Simulation summary

Mg3H4O5 in P-3m1, Li at the Mg position (Li_Mg) (site 1 of 2), 1 of 12 replaced
functional: r2SCAN+D3(BJ)
total spin moment per cell: 1.001 μB
largest atomic spin magnetic moment: 0.252 μB

SnSi4C5 in R3m, neutral C vacancy defect (Vac_C) (site 4 of 5), periodic cell with 40 atoms
functional: PBE+D3
remark: doubtful: the moment doesn't fit the electron count, so bands are partly filled on this k-mesh
total spin moment per cell: 1.124 μB
largest atomic spin magnetic moment: 0.368 μB

NaPt2Se3 in P63mc, Br substituting for Se (site 2 of 2), 1 in 12
functional: DFT (PBEsol)
remark: doubtful
total spin moment per cell: 0.109 μB
largest atomic spin magnetic moment: 0.038 μB

O3-type NaCrS2, Co at the Cr position (Co_Cr), 1 of 7 replaced
functional: DFT-LDA
total spin moment per cell: 18 μB
largest atomic spin magnetic moment: 3.186 μB

HfPtS2Se2 in Pm, Br at the Se position (Br_Se) (next to 2 Hf and 1 Pt), 1 of 8 replaced
functional: LAK
remark: doubtful
total spin moment per cell: 0.334 μB
largest atomic spin magnetic moment: 0.151 μB

2H-WSe2, neutral W vacancy defect (Vac_W), periodic cell with 24 atoms
functional: DFT-LDA
remark: doubtful: the moment doesn't fit the electron count, so bands are partly filled on this k-mesh
total spin moment per cell: 0.722 μB
largest atomic spin magnetic moment: 0.073 μB

SnGe2N4 in Cc, Fe at the Ge position (Fe_Ge) (site 2 of 2), doped with 25% iron
functional: DFT (PBEsol)
total spin moment per cell: 4 μB
largest atomic spin magnetic moment: 3.106 μB

tetragonal ZrO2, N at the O position (N_O), doped with 25% nitrogen
functional: DFT-LDA
total spin moment per cell: 1 μB
largest atomic spin magnetic moment: 0.587 μB

Sc2GaAlN4 in P3m1, neutral N self-interstitial (N_i), periodic cell with 32 atoms
functional: DFT (PBE)
total spin moment per cell: 1 μB
largest atomic spin magnetic moment: 0.393 μB

Sn2S3Se in Imm2, Fe at the Sn position (Fe_Sn) (next to 4 S and 2 Se), 1 of 8 replaced
functional: DFT (PBEsol)
total spin moment per cell: 1.998 μB
largest atomic spin magnetic moment: 1.723 μB

CdTe in P3m1, Bi at the Te position (Bi_Te), 1 of 18 replaced
functional: PBE+D3(BJ)
remark: doubtful
total spin moment per cell: 0.500 μB
largest atomic spin magnetic moment: 0.230 μB

half-Heusler YPtSb, vanadium at the Y position, doped with 25% vanadium
functional: r2SCAN meta-GGA
total spin moment per cell: 1.997 μB
largest atomic spin magnetic moment: 2.074 μB